Q: What does HISS+SOC give for a sheet of Ga2TeS in P63mc (2 layers) (remark: doubtful)?
A: The ionization potential is 4.66 eV.

Task: estimate the DFT (PBEsol) result for Ga4NP3(11-20) in P3m1 (d_slab = 7.4 Å).
Answer: ionization potential 5.45 eV

Task: estimate the DFT (PBEsol) result for Ca4N2ClI(11-20) in R-3m (d_slab = 3.7 Å).
Answer: ionization potential 3.00 eV

Q: What does r²SCAN+D3(BJ)-ATM give for the (11-20) surface of Mg2CdZnSe4 in P3m1 (10.4 Å film)?
A: The ionization potential is 6.08 eV.